Simulation summary

compound, symmetry, case, method, result, observed
Na4FeO2Cl3, P2/m, -, r2SCAN+U, largest site-resolved magnetic moment 3.70 μ_B; net magnetization 0.00 T; magnetic energy difference ΔE = E_other − E_FM (lowest-energy other order) -124 meV per magnetic atom, -
BaCd2O3 (barium cadmium oxide), "Pmmn, no. 59", -, HSE06, calculated minimum vertical gap between the valence and conduction bands 2.46 eV, -
zinc-blende manganese(II) oxide, -, start: HSE06, G0W0 from HSE06, G0W0 quasiparticle band gap with an HSE06 starting point 2.50 eV; minimum spin-conserving direct band gap (HSE06+G0W0) 2.53 eV; exchange splitting of the conduction band minimum from G0W0 on top of HSE06 0.00 eV; energy separation between spin-up and spin-down valence band maxima from one-shot GW on HSE06 0.00 eV, MnO (Fm-3m): band gap = 3.6 eV (298 K)
EuPS3, "P2_1/c, no. 14", -, PBE, largest site-resolved magnetic moment 6.82 μ_B; net magnetization 0.69 T; magnetic energy difference ΔE = E_other − E_FM (lowest-energy other order) 1 meV per magnetic atom, -